Calculated properties

alpha-cristobalite SiO2 (101) surface, single silanol coverage 4.9 /nm², reaction O-H* + SiMe(OMe)3 → O-SiMe(OMe)2* + MeOH (first ligand exchange), 1.63 nm² simulation cell | r2SCAN+rVV10 | length of the new Si-O bond in the product: 1.63 Å | length of the new H-O bond in the product: 0.96 Å